First-principles data

AuAl (P2_1/m), rearranged defect that replaces one Au with C, β = 92° / RPBE + defect scattering theory (remark: not checked against measurements; less reliable, as a host atom has left its site; another form may be the real one) / residual resistivity in the dilute limit (averaged over directions) 25.1 μΩ cm per at.%
NiAl (Pm-3m), N at a vacancy of Ni near Ni on Al's site / LAK + defect scattering theory (remark: not checked against measurements) / residual resistivity in the dilute limit 17.9 μΩ cm per at.%
CuAl2 (I4/mcm), S at a vacancy of Al near Al on Cu's site / r2SCAN + defect scattering theory (remark: not checked against measurements) / residual resistivity in the dilute limit (averaged over directions) 13.5 μΩ cm per at.% / residual resistivity in the dilute limit (along a) 13.9 μΩ cm per at.% / residual resistivity in the dilute limit (along c) 12.7 μΩ cm per at.%
Al2Sc (Fd-3m), Vac_Al-O_i / r2SCAN + defect scattering theory (remark: not checked against measurements) / residual resistivity in the dilute limit 35.0 μΩ cm per at.%
Al3Ni (Pnma), added Al atom, on a Ni site, having kicked out the Ni atom / r2SCAN + defect scattering theory (remark: not checked against measurements; less reliable, as a host atom has left its site) / residual resistivity in the dilute limit (averaged over directions) 19.9 μΩ cm per at.% / residual resistivity in the dilute limit (along a) 22.8 μΩ cm per at.% / residual resistivity in the dilute limit (along b) 17.4 μΩ cm per at.% / residual resistivity in the dilute limit (along c) 19.4 μΩ cm per at.%
Cu2Al3 (P-3m1), N at a vacancy of Cu near Cu on Al's site, replacing one 1a Al atom / r2SCAN + defect scattering theory (remark: not checked against measurements; may depend on the cell's size) / residual resistivity in the dilute limit (averaged over directions) 36.4 μΩ cm per at.% / residual resistivity in the dilute limit (along a) 32.3 μΩ cm per at.% / residual resistivity in the dilute limit (along c) 44.6 μΩ cm per at.%
LaSi2 (I4_1/amd), Vac_La-C_i / RPBE + defect scattering theory (remark: not checked against measurements) / residual resistivity in the dilute limit (averaged over directions) 31.7 μΩ cm per at.%
Al2Lu (Fd-3m), interstitial C next to a vacancy of Lu / LAK + defect scattering theory (remark: not checked against measurements; a host atom left its site as it relaxed) / residual resistivity in the dilute limit 55.0 μΩ cm per at.%
PtAl2 (Fm-3m), added Cl atom, on a Pt site, having kicked out the Pt atom / r2SCAN + defect scattering theory (remark: not checked against measurements; less reliable, as a host atom has left its site) / residual resistivity in the dilute limit 17.6 μΩ cm per at.%
Al3Hf (I4/mmm), interstitial N next to a vacancy of Hf, D022 structure / PBEsol + defect scattering theory (remark: not checked against measurements) / residual resistivity in the dilute limit (averaged over directions) 35.5 μΩ cm per at.%
PdSi (Pnma), off-center Cl on Pd's site / LAK + defect scattering theory (remark: not checked against measurements; only metastable, as the same atoms are lower as a pair) / residual resistivity in the dilute limit (averaged over directions) 37.7 μΩ cm per at.%
Al (Fm-3m), Vac_Al-O_i / LAK + defect scattering theory / residual resistivity in the dilute limit 4.44 μΩ cm per at.%
NiSi (Pnma), added P atom, having taken the site of one Si, which it pushed off / r2SCAN + defect scattering theory (remark: not checked against measurements; less reliable, as a host atom has left its site; another form has nearly the same energy) / residual resistivity in the dilute limit (averaged over directions) 32.4 μΩ cm per at.% / residual resistivity in the dilute limit (along a) 23.6 μΩ cm per at.% / residual resistivity in the dilute limit (along b) 31.9 μΩ cm per at.% / residual resistivity in the dilute limit (along c) 41.8 μΩ cm per at.%
ZrSi2 (Cmcm), added Cl atom, on a Si site, having kicked out the Si atom / PBEsol + defect scattering theory (remark: not checked against measurements; a host atom left its site as it relaxed; another form has nearly the same energy) / residual resistivity in the dilute limit (averaged over directions) 60.3 μΩ cm per at.%
Al6Re (Cmcm), interstitial O next to a vacancy of Al, vacancy on the 8f Al site / LAK + defect scattering theory (remark: not checked against measurements; only the initial slope, as a whole at.% may add far less; only metastable, as the same atoms are lower as a pair) / residual resistivity in the dilute limit (averaged over directions) 67.1 μΩ cm per at.%
CoSi2 (Fm-3m), added S atom, on a Co site, having kicked out the Co atom / LAK + defect scattering theory (remark: not checked against measurements; less reliable, as a host atom has left its site; probably only metastable against splitting into two defects) / residual resistivity in the dilute limit 21.9 μΩ cm per at.%